* rhombohedral YAg3Te3 in R-3: r2SCAN+rVV10 rms displacement along one axis at 298 K (Ag) 0.170 Å, rms displacement along one axis at 298 K (Y) 0.126 Å, rms displacement along one axis at 298 K (Te) 0.123 Å
* MnGaSn in I4/mmm: r2SCAN meta-GGA rms displacement along one axis at 298 K (Mn) 0.092 Å, rms displacement along one axis at 298 K (Ga) 0.097 Å, rms displacement along one axis at 298 K (Sn) 0.091 Å
* AuCrSe4 in P2/m: r2SCAN meta-GGA rms displacement along one axis at 298 K (Au) 0.094 Å, rms displacement along one axis at 298 K (Cr) 0.085 Å, rms displacement along one axis at 298 K (Se) 0.094 Å
* monoclinic Ba2Cu2Cd2S5 in C2/m: r2SCAN meta-GGA rms displacement along one axis at 298 K (Ba) 0.109 Å, rms displacement along one axis at 298 K (Cu) 0.138 Å, rms displacement along one axis at 298 K (Cd) 0.124 Å, rms displacement along one axis at 298 K (S) 0.111 Å
* CaSn in Cmcm: r2SCAN meta-GGA rms displacement along one axis at 298 K (Ca) 0.111 Å, rms displacement along one axis at 298 K (Sn) 0.105 Å
* monoclinic Sr2TbRuO6 in P2_1/c: r2SCAN meta-GGA rms displacement along one axis at 298 K (Sr) 0.088 Å, rms displacement along one axis at 298 K (Tb) 0.063 Å, rms displacement along one axis at 298 K (Ru) 0.054 Å, rms displacement along one axis at 298 K (O) 0.090 Å
* monoclinic Sr2LaSbO6 in P2_1/c: r2SCAN meta-GGA rms displacement along one axis at 298 K (Sr) 0.091 Å, rms displacement along one axis at 298 K (La) 0.072 Å, rms displacement along one axis at 298 K (Sb) 0.057 Å, rms displacement along one axis at 298 K (O) 0.098 Å
* MgZrPd2Bi2 in I-42d: r2SCAN meta-GGA rms displacement along one axis at 298 K (Mg) 0.110 Å, rms displacement along one axis at 298 K (Zr) 0.076 Å, rms displacement along one axis at 298 K (Pd) 0.086 Å, rms displacement along one axis at 298 K (Bi) 0.081 Å
* orthorhombic Na4(AsO4)(OH) in Pnma: r2SCAN meta-GGA rms displacement along one axis at 298 K (Na) 0.132 Å, rms displacement along one axis at 298 K (H) 0.190 Å, rms displacement along one axis at 298 K (As) 0.086 Å, rms displacement along one axis at 298 K (O) 0.120 Å
* trigonal AgAsTeO6 in P-31c: r2SCAN meta-GGA rms displacement along one axis at 298 K (Ag) 0.124 Å, rms displacement along one axis at 298 K (As) 0.078 Å, rms displacement along one axis at 298 K (Te) 0.077 Å, rms displacement along one axis at 298 K (O) 0.093 Å
* K2Cd2OSe2 in C2/m: r2SCAN+rVV10 rms displacement along one axis at 298 K (K) 0.145 Å, rms displacement along one axis at 298 K (Cd) 0.126 Å, rms displacement along one axis at 298 K (O) 0.144 Å, rms displacement along one axis at 298 K (Se) 0.123 Å
* orthorhombic La2ZrO5 in Pnma: r2SCAN meta-GGA rms displacement along one axis at 298 K (La) 0.088 Å, rms displacement along one axis at 298 K (Zr) 0.064 Å, rms displacement along one axis at 298 K (O) 0.097 Å
* cubic SnV4S8 in F-43m: r2SCAN meta-GGA rms displacement along one axis at 298 K (Sn) 0.079 Å, rms displacement along one axis at 298 K (V) 0.084 Å, rms displacement along one axis at 298 K (S) 0.086 Å
* half-Heusler VRuSb: r2SCAN meta-GGA rms displacement along one axis at 298 K (V) 0.070 Å, rms displacement along one axis at 298 K (Ru) 0.068 Å, rms displacement along one axis at 298 K (Sb) 0.070 Å
* NZP-type TlZr2(PO4)3: r2SCAN meta-GGA rms displacement along one axis at 298 K (Tl) 0.202 Å, rms displacement along one axis at 298 K (Zr) 0.066 Å, rms displacement along one axis at 298 K (P) 0.073 Å, rms displacement along one axis at 298 K (O) 0.117 Å
* Ba3BiN in P63/mmc: r2SCAN+rVV10 rms displacement along one axis at 298 K (Ba) 0.132 Å, rms displacement along one axis at 298 K (Bi) 0.123 Å, rms displacement along one axis at 298 K (N) 0.117 Å
* SnP3 in R-3m: r2SCAN meta-GGA rms displacement along one axis at 298 K (Sn) 0.094 Å, rms displacement along one axis at 298 K (P) 0.096 Å
* Nb4VS8 in P63/mmc: r2SCAN meta-GGA rms displacement along one axis at 298 K (Nb) 0.061 Å, rms displacement along one axis at 298 K (V) 0.068 Å, rms displacement along one axis at 298 K (S) 0.070 Å
* orthorhombic LaCoB3O7 in Cmme: r2SCAN+U rms displacement along one axis at 298 K (La) 0.068 Å, rms displacement along one axis at 298 K (Co) 0.062 Å, rms displacement along one axis at 298 K (B) 0.059 Å, rms displacement along one axis at 298 K (O) 0.064 Å
* Co2TiGe in Fm-3m: r2SCAN meta-GGA rms displacement along one axis at 298 K (Co) 0.066 Å, rms displacement along one axis at 298 K (Ti) 0.059 Å, rms displacement along one axis at 298 K (Ge) 0.062 Å
* orthorhombic lithium orthothiostannate: r2SCAN meta-GGA rms displacement along one axis at 298 K (Li) 0.182 Å, rms displacement along one axis at 298 K (Sn) 0.108 Å, rms displacement along one axis at 298 K (S) 0.119 Å
* monoclinic K2CrH2F8 in P2_1/c: r2SCAN+U rms displacement along one axis at 298 K (K) 0.148 Å, rms displacement along one axis at 298 K (Cr) 0.119 Å, rms displacement along one axis at 298 K (H) 0.192 Å, rms displacement along one axis at 298 K (F) 0.166 Å
* tetragonal Co2FeF6 in P4_2/mnm: r2SCAN+U rms displacement along one axis at 298 K (Co) 0.081 Å, rms displacement along one axis at 298 K (Fe) 0.082 Å, rms displacement along one axis at 298 K (F) 0.109 Å
* BaCu2Te2 in Pnma: r2SCAN+rVV10 rms displacement along one axis at 298 K (Ba) 0.107 Å, rms displacement along one axis at 298 K (Cu) 0.140 Å, rms displacement along one axis at 298 K (Te) 0.102 Å